{"compound": "trithorium tetranitride (Th3N4)", "space_group": "R-3m", "system": "temp. 600 K", "method": "r²SCAN", "upper cut-off frequency enclosing 50% of the integrated spectral thermal conductivity κ(ω) for 100 nm grains [cm-1]": 65, "upper cut-off frequency enclosing 90% of the integrated spectral thermal conductivity κ(ω) for 100 nm grains [cm-1]": 369}
{"compound": "BiInTe", "space_group": "Pnma", "system": "temp. 600 K", "method": "r2SCAN+rVV10", "upper cut-off frequency enclosing 50% of the integrated spectral thermal conductivity κ(ω) for 100 nm grains [cm-1]": 28, "upper cut-off frequency enclosing 90% of the integrated spectral thermal conductivity κ(ω) for 100 nm grains [cm-1]": 52}
{"compound": "Y2O2(CO3)", "space_group": "Cmcm", "system": "at 300 K", "method": "r²SCAN", "upper cut-off frequency enclosing 50% of the integrated spectral thermal conductivity κ(ω) for 100 nm grains [cm-1]": 87, "upper cut-off frequency enclosing 90% of the integrated spectral thermal conductivity κ(ω) for 100 nm grains [cm-1]": 240}
{"compound": "Ba6TeSe2S3", "space_group": "C2/m", "system": "temp. 300 K", "method": "r2SCAN+rVV10", "upper cut-off frequency enclosing 50% of the integrated spectral thermal conductivity κ(ω) for 100 nm grains [cm-1]": 49, "upper cut-off frequency enclosing 90% of the integrated spectral thermal conductivity κ(ω) for 100 nm grains [cm-1]": 92}